Simulation summary

We ran HISS on the (100) face of Li<sub>2</sub>O (space group No. 136) (10.7 Å film) and found that its calculated smallest direct gap is 3.886 eV. When a sheet of AsSe2 (space group C2/m) (1 layer) is calculated with vdW-DF2, the calculated smallest direct gap is 1.271 eV.